r²SCAN run on IrBaSi2 (space group R-3m, No. 166) finished: formation energy = -0.70 eV per atom
r²SCAN run on Y6C3Te (space group P21/m, No. 11) finished: formation energy = -0.64 eV per atom
r²SCAN run on Co2Fe5 (space group I4/mmm, No. 139) finished: formation energy = -0.14 eV per atom
r²SCAN run on CoPt2Cu (space group Pmmm) finished: formation energy = -0.17 eV per atom